At the M06-SX level, a neutral In vacancy (site 3 of 4) in In4Al3P5Sb2 in Cm (42-atom cell) (remark: doubtful) shows a total spin moment per cell of 1 μ_B.
At the BEEF-vdW level, a neutral As vacancy (site 3 of 3) in Ga$_{6}$AlAs$_{5}$Sb$_{2}$ in I$\bar{4}$m2 (supercell of 28 atoms) (remark: doubtful) shows a total spin moment per cell of 0.447 μ_B and a largest local spin magnetic moment μ$_{spin}$ of 0.045 μ_B.